Simulation summary

Crystal & Space group & Case & Functional & Mean radial shift ⟨Δr⟩ of the defect's first neighbours (negative if inward) [Å] & Greatest distance moved by any host atom [Å] \\
\hline
tetragonal As3 K1 Zn4 & P4/mmm & neutral point defect $\mathrm{Zn_{As}}$ (8-fold site), periodic cell with 32 atoms & r2SCAN meta-GGA & -0.124 & 0.144 \\
Hg$_6$SSe$_2$Te$_3$ & No. 156 & neutral S$_\text{Se}$ (site 2 of 2), periodic cell with 36 atoms & r2SCAN meta-GGA & -0.086 & 0.110 \\
Ge$_7$Si & No. 160 & neutral Ge$_\text{Si}$, periodic cell with 32 atoms & DFT (PBE) & 0.038 & 0.044 \\
SnGe7 & P-43m & neutral Sn vacancy, 32-atom cell & DFT (PBE) & -0.424 & 0.424 \\
CdMgO$_2$ (cadmium magnesium oxide) & No. 156 & neutral Mg$_\text{Cd}$, periodic cell with 36 atoms & DFT (PBE) & -0.193 & 0.231 \\
Tl$_2$SiF$_6$ & No. 225 & neutral V$_\text{F}$, periodic cell with 36 atoms & DFT (PBEsol) & 0.104 & 0.104 \\
InGaP$_2$ (indium gallium phosphide) & No. 156 & neutral In$_\text{P}$ (next to 3 Ga and 1 In), periodic cell with 36 atoms & DFT (PBEsol) & 0.181 & 0.204 \\
wurtzite MgTe & - & neutral V$_\text{Te}$, periodic cell with 36 atoms & DFT (PBE) & -0.362 & 0.521 \\
TiCu$_6$Al intermetallic & No. 25 & neutral Cu$_\text{Al}$, periodic cell with 32 atoms & DFT (PBEsol) & -0.015 & 0.026 \\
In$_3$Al$_2$P$_4$As & No. 8 & neutral V$_\text{Al}$ (site 1 of 2), periodic cell with 30 atoms & DFT-LDA & -0.527 & 1.984 \\
GeSi$_2$N$_4$ & No. 11 & neutral V$_\text{N}$ (site 3 of 4), periodic cell with 28 atoms & DFT (PBEsol) & -0.110 & 0.231 \\
SnSi$_3$Ge$_4$ & No. 38 & neutral Si$_\text{Sn}$, -2% biaxial strain in the (001) plane, 32-atom supercell & DFT (PBE) & -0.168 & 0.183 \\
PdNi$_7$Ge$_4$Si$_4$ & No. 6 & neutral V$_\text{Ge}$ (next to 6 Ni and 2 Si), periodic cell with 32 atoms & r2SCAN meta-GGA & 0.009 & 0.126 \\
ScCu$_2$N$_2$Cl & No. 187 & neutral Cl$_\text{N}$, periodic cell with 24 atoms & DFT (PBEsol) & 0.265 & 0.436 \\
GeSi3C3Sn & P3m1 & neutral Si vacancy (site 3 of 3), 32-atom cell & DFT (PBEsol) & 0.240 & 0.254 \\
ScCuSi (scandium copper silicide) & No. 157 & neutral Cu$_\text{Sc}$, periodic cell with 27 atoms & DFT (PBEsol) & -0.037 & 0.205 \\